Calculated properties

formula & space group & case & functional & remark & result \\
\hline
L12 Pt$_{3}$Sn & Pm-3m & Au atom occupying a Pt lattice site, 16.7% Au doping & DFT (LDA) & - & D(E) averaged from about 0.4 eV below to about 0.4 eV above E$_{F}$ 0.437 states/eV per atom \\
CsUAuTe$_{3}$(110) slab & Cmcm & t$_{film}$ = 8.4 Å & DFT-r2SCAN & - & computed band gap 0.7 eV \\
MgZnSe$_{2}$ & Cm & neutral interstitial O atom, 24-atom supercell, referenced to the pure elements & SCAN & doubtful: it includes the strain energy of another functional's geometry & E$_{f}$ -0.9 eV \\
Ti$_{2}$Mo$_{6}$CN$_{3}$ & C2 & P atom occupying a N lattice site (next to 6 Mo), 1 out of 9 & DFT-r2SCAN & - & energy of substitution 2.7 eV \\
Pd$_{2}$CuSn & P4/mmm & - & r2SCAN+rVV10 & doubtful: the average over energy may be far from the value at the Fermi level itself, and can even change the other way & D(E) averaged from about 0.4 eV below to about 0.4 eV above E$_{F}$ 0.380 states/eV per atom \\
Sr$_{2}$AsI(11-20) slab & R-3m & t$_{film}$ = 4.6 Å & DFT-r2SCAN & - & ionization potential 3.6 eV \\
Hf$_{5}$Zn(010) slab & Cmmm & t$_{film}$ = 12.9 Å & DFT-HSE06 & - & E$_{vac}$ − E$_{F}$ 3.6 eV \\
B-Ta$_{2}$O$_{5}$ & C2/c & Ir atom occupying a Ta lattice site, 12.5% Ir doping & HISS & - & computed HOMO-LUMO gap 2.395 eV; total spin magnetic moment of the cell 2 μ_B; largest atomic spin magnetic moment 1.042 μ_B \\
CsKZn$_{2}$As$_{2}$ & P-3m1 & - & PET-MAD-S 1.6 (machine-learned potential) & without LO-TO splitting & highest-frequency Γ mode without LO–TO splitting 232 cm⁻¹ \\
Sc$_{3}$As$_{2}$Se & Immm & - & DFT-r2SCAN & - & D(E) averaged from about 0.2 eV below to about 0.2 eV above E$_{F}$ 0.311 states/eV per atom \\
Ga$_{3}$AlN$_{4}$ & Pmm2 & C atom occupying a N lattice site (next to 1 Al and 3 Ga), 1 out of 16 & DFT-r2SCAN & - & total spin magnetic moment of the cell 1 μ_B; largest atomic spin magnetic moment 0.410 μ_B \\
Zr7In & Fm-3m & neutral In vacancy, 32-atom cell & DFT (LDA) & - & D(E) averaged from about 0.4 eV below to about 0.4 eV above E$_{F}$ 1.462 states/eV per atom \\
Cs$_{2}$FeF$_{6}$ & P-3m1 & - & PET-OMat-S (machine-learned potential) & - & V/N 19 A^3/atom \\
Ta2MoCrN4 & P-6m2 & - & DFT-HSE06 & - & D(E) averaged from about 0.4 eV below to about 0.4 eV above E$_{F}$ 0.354 states/eV per atom \\
SnGe & P-1 & Sb atom occupying a Sn lattice site (site 2 of 3), 1 out of 12 & rev-vdW-DF2 & - & D(E) averaged from about 0.4 eV below to about 0.4 eV above E$_{F}$ 0.170 states/eV per atom \\
BaO$_{4}$ & C2/c & - & DFT-PBEsol & - & V/N 14 A^3/atom \\
YAgCu(110) slab & I4mm & t$_{film}$ = 5.0 Å & DFT-r2SCAN & - & E$_{vac}$ − E$_{F}$ 3.2 eV \\
TiNiAg(110) slab & I4mm & t$_{film}$ = 6.7 Å & DFT-r2SCAN & - & D(E) averaged from about 0.2 eV below to about 0.2 eV above E$_{F}$ 0.723 states/eV per atom \\
LiAuS$_{2}$(110) slab & C2/m & t$_{film}$ = 12.6 Å & DFT-r2SCAN & - & ionization potential 5.5 eV \\
Ca2Ir2GaSi & P4mm & Na substituting for Ca (8-fold site), 1 in 8 & r2SCAN+SOC & - & D(E) averaged from about 0.4 eV below to about 0.4 eV above E$_{F}$ 0.349 states/eV per atom \\
TeO$_{3}$ & R-3c & Sn atom occupying a Te lattice site, 1 out of 8 & DD-PBE0 & - & computed HOMO-LUMO gap 0.000 eV; total spin magnetic moment of the cell 2 μ_B; largest atomic spin magnetic moment 0.204 μ_B \\
TiIrSi & P31m & Mn atom occupying a Ti lattice site, 1 out of 9 & DFT-PBEsol & - & D(E) averaged from about 0.4 eV below to about 0.4 eV above E$_{F}$ 0.664 states/eV per atom; spin polarization near E$_{F}$ -4.87 %; total spin magnetic moment of the cell 2.59 μ_B; largest atomic spin magnetic moment 3.056 μ_B \\
BaSrCl4 & R-3m & O substituting for Cl (10-fold site), 1 in 16 & DFT-PBEsol & - & total spin magnetic moment of the cell 1 μ_B; largest atomic spin magnetic moment 0.870 μ_B \\
Sr$_{3}$Au$_{2}$In$_{7}$ & C2/m & - & DFT-PBEsol & - & D(E) averaged from about 0.4 eV below to about 0.4 eV above E$_{F}$ 0.416 states/eV per atom \\